Simulation summary

Q: What does LAK on r2SCAN geometries give for an H atom (of a hydroxyl; nearest O at 0.999 and 1.67 Å; its O has Ga at 1.87 Å (which has 4 O), Zn at 1.96 Å (4 O)) at interstitial H (charge -1; as a hydroxyl; nearest metals Ga at 2.4 Å, Zn at 2.6 Å, Zn at 2.8 Å, In at 2.9 Å and Ga at 3.0 Å) in amorphous In-Ga-Zn oxide (In:Ga:Zn = 4:2:3) (remark: such values missed their lab check, which had only other elements; a learned potential made the glass; metals trap two of the electrons, and in HSE06 such forms are almost never as stable as charge +1)?
A: The C_Q(²H) is 0.193 MHz and the η (EFG) is 0.10.

Q: What does r2SCAN give for an H atom (neighbours Zn at 1.62 Å (which has 3 O), Zn at 1.69 Å (3 O); nearest O at 2.41 and 2.56 Å) at an O vacancy holding one H (charge -1; as H on metal; the missing O was bonded to 1 Ga and 2 Zn; nearest metals Ga at 1.5 Å, Zn at 1.7 Å, Zn at 1.8 Å, Zn at 2.7 Å and Ga at 3.3 Å) in non-crystalline In–Ga–Zn oxide with [In]:[Ga]:[Zn] = 1:3:6 (remark: such values missed their lab check, which had only other elements; a learned potential made the glass; metals trap two of the electrons, and in HSE06 such forms are almost never as stable as charge +1)?
A: The C_Q(²H) is 0.076 MHz and the η (EFG) is 0.28.

Q: What does HSE06 on r2SCAN geometries give for an H atom (of a hydroxyl; nearest O at 0.973 and 2.13 Å; its O has In at 2.24 Å (which has 5 O), In at 2.28 Å (6 O), In at 2.40 Å (5 O)) at interstitial H (charge -1; as a hydroxyl; nearest metals Zn at 2.4 Å, Zn at 2.6 Å, In at 2.8 Å, In at 2.8 Å and In at 2.9 Å) in a-InGaZnO4 (remark: such values missed their lab check, which had only other elements; a learned potential made the glass; it may ionize in a larger cell; metals trap two of the electrons, and in HSE06 such forms are almost never as stable as charge +1)?
A: The C_Q(²H) is 0.277 MHz and the η (EFG) is 0.04.

Q: What does r2SCAN give for an H atom (of a hydroxyl; nearest O at 1.044 and 1.43 Å; its O has Ga at 1.84 Å (which has 4 O), Ga at 1.94 Å (3 O)) at interstitial H (charge -1; as a hydroxyl; nearest metals Ga at 2.5 Å, Ga at 2.6 Å, Ga at 2.6 Å, Ga at 2.7 Å and Ga at 3.0 Å) in a-Ga2O3 (remark: such values missed their lab check, which had only other elements; a learned potential made the glass; metals trap two of the electrons, and in HSE06 such forms are almost never as stable as charge +1)?
A: The C_Q(²H) is 0.117 MHz and the η (EFG) is 0.11.

Q: What does r2SCAN give for an H atom (neighbours Ga at 1.56 Å (which has 3 O), Zn at 2.13 Å (4 O); nearest O at 2.59 and 2.66 Å) at interstitial H (charge -1; as H on metal; nearest metals Ga at 1.6 Å, Zn at 2.1 Å, In at 3.1 Å, Zn at 3.2 Å and In at 3.3 Å) in non-crystalline In–Ga–Zn oxide with [In]:[Ga]:[Zn] = 3:1:2 (remark: such values missed their lab check, which had only other elements; a learned potential made the glass; usually not the lowest form at this charge; includes a lasting rearrangement of the glass)?
A: The C_Q(²H) is 0.072 MHz and the η (EFG) is 0.15.

Q: What does HSE06 on r2SCAN geometries give for an H atom (of a hydroxyl; nearest O at 1.000 and 1.54 Å; its O has Zn at 2.00 Å (which has 4 O), Zn at 2.06 Å (4 O), In at 2.26 Å (5 O)) at interstitial H (charge +1; as a hydroxyl; nearest metals Zn at 2.5 Å, In at 2.5 Å, Ga at 2.5 Å, Zn at 2.6 Å and In at 2.7 Å) in non-crystalline In–Ga–Zn oxide with [In]:[Ga]:[Zn] = 1:3:2 (remark: such values missed their lab check, which had only other elements; a learned potential made the glass)?
A: The C_Q(²H) is 0.185 MHz and the η (EFG) is 0.06.

Task: estimate the r2SCAN result for an H atom (neighbours In at 1.92 Å (which has 6 O), In at 1.93 Å (5 O); nearest O at 2.41 and 2.60 Å) at an O vacancy holding one H (charge -1; as H on metal; the missing O was bonded to 3 In; nearest metals In at 1.8 Å, In at 1.9 Å, In at 2.2 Å, In at 3.5 Å and In at 3.5 Å) in a-In2O3 (remark: such values missed their lab check, which had only other elements; a learned potential made the glass; it may ionize in a larger cell; metals trap two of the electrons, and in HSE06 such forms are almost never as stable as charge +1).
Answer: C_Q(²H) 0.043 MHz and η (EFG) 0.45

Task: estimate the LAK on r2SCAN geometries result for an H atom (neighbours Zn at 1.90 Å (which has 4 O), In at 2.07 Å (5 O), In at 2.11 Å (5 O); nearest O at 2.57 and 2.65 Å) at an O vacancy holding two H (charge +2; as one H on metal and a hydroxyl; the missing O was bonded to 3 In and 1 Zn; nearest metals Zn at 1.9 Å, In at 2.1 Å, In at 2.2 Å, In at 2.4 Å and In at 3.6 Å) in non-crystalline In–Ga–Zn oxide with [In]:[Ga]:[Zn] = 4:1:1 (remark: such values missed their lab check, which had only other elements; a learned potential made the glass).
Answer: C_Q(²H) -0.018 MHz and η (EFG) 0.73

Task: estimate the HSE06 on r2SCAN geometries result for an H atom (neighbours In at 1.82 Å (which has 4 O), In at 1.99 Å (5 O); nearest O at 2.92 and 2.93 Å) at an O vacancy holding two H (charge +2; as one H on metal and a hydroxyl; the missing O was bonded to 3 In; nearest metals In at 1.8 Å, In at 2.5 Å, In at 2.7 Å, Zn at 3.3 Å and In at 3.5 Å) in amorphous In-Ga-Zn oxide (In:Ga:Zn = 3:1:1) (remark: such values missed their lab check, which had only other elements; a learned potential made the glass).
Answer: C_Q(²H) 0.061 MHz and η (EFG) 0.23

Task: estimate the r2SCAN result for an H atom (of a hydroxyl; nearest O at 0.979 and 1.96 Å; its O has Ga at 1.90 Å (which has 4 O), In at 2.28 Å (6 O), In at 2.56 Å (7 O)) at interstitial H (charge +1; as a hydroxyl; nearest metals Ga at 2.4 Å, In at 2.7 Å, Ga at 3.0 Å, Ga at 3.0 Å and In at 3.1 Å) in amorphous indium-gallium oxide (1:1 In:Ga) (remark: such values missed their lab check, which had only other elements; a learned potential made the glass).
Answer: C_Q(²H) 0.256 MHz and η (EFG) 0.08

Q: What does LAK on r2SCAN geometries give for an H atom (of a hydroxyl; nearest O at 1.003 and 1.65 Å; its O has In at 2.25 Å (which has 6 O), Ga at 2.28 Å (5 O), In at 2.29 Å (4 O)) at interstitial H (charge -1; as a hydroxyl; nearest metals In at 2.6 Å, In at 2.6 Å, In at 2.7 Å, Ga at 2.8 Å and Ga at 2.9 Å) in amorphous indium-gallium oxide (3:1 In:Ga) (remark: such values missed their lab check, which had only other elements; a learned potential made the glass; it may ionize in a larger cell; metals trap two of the electrons, and in HSE06 such forms are almost never as stable as charge +1)?
A: The C_Q(²H) is 0.183 MHz and the η (EFG) is 0.06.

Q: What does HSE06 on r2SCAN geometries give for an H atom (of a hydroxyl; nearest O at 0.980 and 2.10 Å; its O has Zn at 1.97 Å (which has 4 O), Zn at 2.05 Å (4 O), Zn at 2.06 Å (4 O)) at interstitial H (charge -1; as a hydroxyl; nearest metals Zn at 2.5 Å, Zn at 2.6 Å, Zn at 2.7 Å, Zn at 3.0 Å and Zn at 3.0 Å) in amorphous gallium-zinc oxide (1:5 Ga:Zn) (remark: such values missed their lab check, which had only other elements; a learned potential made the glass; it may ionize in a larger cell; metals trap two of the electrons, and in HSE06 such forms are almost never as stable as charge +1)?
A: The C_Q(²H) is 0.255 MHz and the η (EFG) is 0.02.